DFT results

Formula, Case, Method, Remark, Result
Si(110) with a monolayer of H (one on each outermost Si atom), "etch step (*Si)(*SiH)SiBr2 → the surface without it + SiBr2(g) (SiBr2 leaving; once the site has reacted with 1 HBr), supercell cross-section 1.25 nm²", HSE06-D3(BJ)//r²SCAN+rVV10 with a ωB97M-V cluster correction, r2SCAN+rVV10 missed its lab check on desorption, ΔE_rxn (to separated products) 1.21 eV; desorption energy E_des of the volatile product 0.45 eV
bare Ta(110), "reaction NMe2* → MeN=CH2* + H* (ligand's decomposition on a metal; following HNMe2 → NMe2* + H), 1.23 nm² cell", rev-vdW-DF2//r²SCAN+rVV10, not checked against measurements; the starting surface has a lower form, ΔE_r to the product at the lowest-energy site found -1.42 eV
amorphous Si42C10O64 cell representing H-free SiOC with 9 at.% C, "reaction Si-C + HCl → Si-Cl + H-C of one molecule with one Si-C bond, 3 typical bonds, averaged", PBE0-D3(BJ) on r²SCAN+rVV10 geometries, the same calculation in r2SCAN+rVV10 missed its lab check on reaction energies; the glass is a bond-switching model, "Δ_rE relative to the infinitely separated molecule and glass, negative if exoergic 1.56 eV"
dissociation Si2H6* → SiH3SiH2* + H* on the mixed Ru/Si-terminated RuSi(110) surface (CsCl structure) precovered with 2.1 tmm per nm², "0.97 nm² cell, tmm: trimethylenemethane", RPBE//rev-vdW-DF2, not checked against measurements; an adsorbate has partly split; it may split as it lands; a bond is so stretched that an adsorbate may be little more than its pieces, "surface reaction energy ΔE, each adsorbate in its own cell -0.19 eV"
surface reaction NiN(ads) → Ni(ads) + N(ads) on Al-terminated Ni2Al3(10-11), -, rev-vdW-DF2, this method puts whole depositions too far uphill, "surface reaction energy ΔE, each adsorbate in its own cell -1.70 eV"
reaction COH* → OH* + C* on Al-terminated D023-ZrAl3(110), -, rev-vdW-DF2, not checked against measurements, "surface reaction energy ΔE, each adsorbate in its own cell -2.01 eV"
reaction Ni(tmeda)Cl* + Al(CH3)2Cl2* → Ni(tmeda)(CH3)Cl* + Al(CH3)Cl2* on Al-terminated NiAl(100), tmeda: tetramethylethylenediamine, rev-vdW-DF2, this method puts whole depositions too far uphill; a bond is so stretched that an adsorbate may be little more than its pieces, "surface reaction energy ΔE, each adsorbate in its own cell 0.35 eV"
Ge(111) with a monolayer of H (one on each outermost Ge atom), "etch step (*Ge)GeH3 → *GeH + GeH2(g) (GeH2 leaving), supercell cross-section 1.25 nm²", HSE06-D3(BJ)//r²SCAN+rVV10 with a ωB97M-V cluster correction, r2SCAN+rVV10 missed its lab check on desorption, ΔE_rxn (to separated products) 2.24 eV
reaction Ir(hfac)(CO)2* → Ir(hfac)(CO)* + CO* on Ir(100), hfac: hexafluoroacetylacetonate, r²SCAN+rVV10//rev-vdW-DF2, this method puts whole depositions too far uphill; a bond is so stretched that an adsorbate may be little more than its pieces, "surface reaction energy ΔE, each adsorbate in its own cell -0.99 eV"
"AlClI3* → AlI3* + Cl*, Al/Cu-terminated θ-CuAl2(101)", -, optB88-vdW//rev-vdW-DF2, this method puts whole depositions too far uphill, "surface reaction energy ΔE, each adsorbate in its own cell -0.59 eV"
the reaction cyclo[C(CH3)(NCH3)N(CH3)SiH2]* → cyclo[C(CH3)(NCH3)N(CH3)SiH]* + H* on Ni/Si-terminated NiSi(010) (axes b < a < c), -, r²SCAN+rVV10//rev-vdW-DF2, not checked against measurements; a bond is so stretched that an adsorbate may be little more than its pieces, "surface reaction energy ΔE, each adsorbate in its own cell -0.73 eV"
surface dissociation step CH3CHCHC(CH3)O* + * → CH3CCHC(CH3)O* + H* on Co/Si-terminated CoSi2(110), -, r²SCAN+rVV10//rev-vdW-DF2, not checked against measurements, "surface reaction energy ΔE, each adsorbate in its own cell -0.09 eV"
diamond(001)-2×1 with H on all other surface sites, "reaction SiH2(g) → SiH2* (addition to dangling bonds; the Si atom bridges the two sites) at the two atoms of one dimer (bare C and bare C), periodic surface cell, 1.01 nm²", RPBE//r²SCAN+rVV10, not checked against measurements; a structure isn't fully relaxed, reaction energy from separated reactants to product -3.19 eV
vitreous GeSe, "reaction Ge-Ge + H2 → Ge-H + H-Ge of one molecule with one Ge-Ge bond, one site selected for a low-lying transition state, d(Ge–Ge) = 2.7 Å, attacked Ge with 3 Se and 1 Ge neighbors, leaving Ge with 2 Se and 2 Ge, ∠ at the latter = 101°, 113° and 127° from this bond", rev-vdW-DF2 on r²SCAN+rVV10 geometries, the same calculation in r2SCAN+rVV10 missed its lab check on reaction energies; a learned potential made the glass; other bonds change too, "Δ_rE relative to the infinitely separated molecule and glass, negative if exoergic 0.67 eV"
"dissociation of adsorbed TaF5 into adsorbed TaF4 and F on the I-covered, Al-terminated Al3Ta(110) surface (2.9 I nm⁻²)", cell cross-section 1.4 nm^2, rev-vdW-DF2, this method puts whole depositions too far uphill; an adsorbed state may be short-lived, "surface reaction energy ΔE, each adsorbate in its own cell -0.14 eV"
step Si2H6* + F* -> SiH3SiH2* + HF* on Si-terminated tetragonal MoSi2(112) at 14.5 F per nm² precoverage, cell cross-section 1.24 nm^2, RPBE//rev-vdW-DF2, "not checked against measurements; the surface itself rearranges; the layer rearranges into a lower form than its reference; an adsorbed state may be short-lived; the layer rearranges into a higher form than its reference, and a lower one may exist; the layer has a lower arrangement that the search missed; may include a further rebuilding of the surface", "surface reaction energy ΔE, each adsorbate in its own cell 1.37 eV"